DFT results

We ran binary-encounter-Bethe (BEB) theory on Hartree-Fock orbitals with an ωB97M-V threshold on gaseous CF2 (name: difluorocarbene) (remark: not checked against measurements) and found that its total electron-impact ionization cross section at 200 eV is 3.21 Å², its total electron-impact ionization cross section at 500 eV is 2.14 Å² and its total electron-impact ionization cross section at 1000 eV is 1.37 Å².

We ran binary-encounter-Bethe (BEB) theory on Hartree-Fock orbitals with an ωB97M-V threshold on gaseous MoH2F4 (name: tetrafluorodihydridomolybdenum) (remark: not checked against measurements; Hartree-Fock's electronic state may differ from DFT's) and found that its total electron-impact ionization cross section at 200 eV is 7.41 Å², its total electron-impact ionization cross section at 500 eV is 4.94 Å² and its total electron-impact ionization cross section at 1000 eV is 3.15 Å².

We ran binary-encounter-Bethe (BEB) theory on Hartree-Fock orbitals with an ωB97M-V threshold on gaseous HfF4(NH3) (name: amminetetrafluorohafnium) (remark: not checked against measurements; Hartree-Fock's electronic state may differ from DFT's) and found that its total electron-impact ionization cross section at 200 eV is 8.72 Å², its total electron-impact ionization cross section at 500 eV is 5.75 Å² and its total electron-impact ionization cross section at 1000 eV is 3.66 Å².

We ran binary-encounter-Bethe (BEB) theory on Hartree-Fock orbitals with an ωB97M-V threshold on gaseous SeO2(OH)2 (name: dihydroxodioxoselenium) (remark: not checked against measurements) and found that its total electron-impact ionization cross section at 200 eV is 7.31 Å², its total electron-impact ionization cross section at 500 eV is 4.64 Å² and its total electron-impact ionization cross section at 1000 eV is 2.90 Å².

When gaseous SiHF3 (name: trifluorosilane) is calculated with binary-encounter-Bethe (BEB) theory on Hartree-Fock orbitals with an ωB97M-V threshold (remark: not checked against measurements), the total electron-impact ionization cross section at 200 eV is 4.78 Å², the total electron-impact ionization cross section at 500 eV is 3.16 Å² and the total electron-impact ionization cross section at 1000 eV is 2.02 Å².

We ran binary-encounter-Bethe (BEB) theory on Hartree-Fock orbitals with an ωB97M-V threshold on gaseous HNC (name: hydrogen isocyanide) (remark: not checked against measurements) and found that its total electron-impact ionization cross section at 200 eV is 2.94 Å², its total electron-impact ionization cross section at 500 eV is 1.76 Å² and its total electron-impact ionization cross section at 1000 eV is 1.08 Å².

When gaseous B2H6 (name: diborane) is calculated with binary-encounter-Bethe (BEB) theory on Hartree-Fock orbitals with an ωB97M-V threshold (remark: not checked against measurements), the total electron-impact ionization cross section at 200 eV is 4.32 Å², the total electron-impact ionization cross section at 500 eV is 2.47 Å² and the total electron-impact ionization cross section at 1000 eV is 1.48 Å².

When gaseous ZrF2Cl2 (name: dichlorodifluorozirconium) is calculated with binary-encounter-Bethe (BEB) theory on Hartree-Fock orbitals with an ωB97M-V threshold (remark: not checked against measurements; Hartree-Fock's electronic state may differ from DFT's), the total electron-impact ionization cross section at 200 eV is 8.92 Å², the total electron-impact ionization cross section at 500 eV is 5.49 Å² and the total electron-impact ionization cross section at 1000 eV is 3.40 Å².

We ran binary-encounter-Bethe (BEB) theory on Hartree-Fock orbitals with an ωB97M-V threshold on gaseous SiHF2Cl (name: chlorodifluorosilane) (remark: not checked against measurements) and found that its total electron-impact ionization cross section at 200 eV is 6.06 Å², its total electron-impact ionization cross section at 500 eV is 3.76 Å² and its total electron-impact ionization cross section at 1000 eV is 2.34 Å².

When gaseous FNO (name: nitrosyl fluoride) is calculated with binary-encounter-Bethe (BEB) theory on Hartree-Fock orbitals with an ωB97M-V threshold (remark: not checked against measurements), the total electron-impact ionization cross section at 200 eV is 3.34 Å², the total electron-impact ionization cross section at 500 eV is 2.22 Å² and the total electron-impact ionization cross section at 1000 eV is 1.42 Å².

We ran binary-encounter-Bethe (BEB) theory on Hartree-Fock orbitals with an ωB97M-V threshold on gaseous TiH2F2 (name: difluorodihydridotitanium) (remark: not checked against measurements; Hartree-Fock's electronic state may differ from DFT's) and found that its total electron-impact ionization cross section at 200 eV is 5.00 Å², its total electron-impact ionization cross section at 500 eV is 3.23 Å² and its total electron-impact ionization cross section at 1000 eV is 2.04 Å².

We ran binary-encounter-Bethe (BEB) theory on Hartree-Fock orbitals with an ωB97M-V threshold on gaseous CF3CF2CH3 (name: 1,1,1,2,2-pentafluoropropane) (remark: not checked against measurements; its ionization threshold is unsure) and found that its total electron-impact ionization cross section at 200 eV is 8.98 Å², its total electron-impact ionization cross section at 500 eV is 5.97 Å² and its total electron-impact ionization cross section at 1000 eV is 3.81 Å².

When gaseous [GaF3]2 (name: gallium trifluoride dimer) is calculated with binary-encounter-Bethe (BEB) theory on Hartree-Fock orbitals with an ωB97M-V threshold (remark: not checked against measurements; its ionization threshold is unsure), the total electron-impact ionization cross section at 200 eV is 9.59 Å², the total electron-impact ionization cross section at 500 eV is 6.82 Å² and the total electron-impact ionization cross section at 1000 eV is 4.53 Å².

We ran binary-encounter-Bethe (BEB) theory on Hartree-Fock orbitals with an ωB97M-V threshold on gaseous c-C5F10 (name: decafluorocyclopentane) (remark: not checked against measurements; its ionization threshold is unsure) and found that its total electron-impact ionization cross section at 200 eV is 14.4 Å², its total electron-impact ionization cross section at 500 eV is 9.80 Å² and its total electron-impact ionization cross section at 1000 eV is 6.32 Å².

When gaseous CrF4 (name: chromium tetrafluoride) is calculated with binary-encounter-Bethe (BEB) theory on Hartree-Fock orbitals with an ωB97M-V threshold (remark: not checked against measurements; its ionization threshold is unsure; Hartree-Fock's electronic state may differ from DFT's), the total electron-impact ionization cross section at 200 eV is 6.05 Å², the total electron-impact ionization cross section at 500 eV is 4.19 Å² and the total electron-impact ionization cross section at 1000 eV is 2.72 Å².

When gaseous WOF4 (name: tetrafluorooxotungsten) is calculated with binary-encounter-Bethe (BEB) theory on Hartree-Fock orbitals with an ωB97M-V threshold (remark: not checked against measurements; Hartree-Fock's electronic state may differ from DFT's), the total electron-impact ionization cross section at 200 eV is 7.57 Å², the total electron-impact ionization cross section at 500 eV is 5.11 Å² and the total electron-impact ionization cross section at 1000 eV is 3.28 Å².

We ran binary-encounter-Bethe (BEB) theory on Hartree-Fock orbitals with an ωB97M-V threshold on gaseous ZnF2 (name: zinc difluoride) (remark: not checked against measurements) and found that its total electron-impact ionization cross section at 200 eV is 4.56 Å², its total electron-impact ionization cross section at 500 eV is 3.25 Å² and its total electron-impact ionization cross section at 1000 eV is 2.17 Å².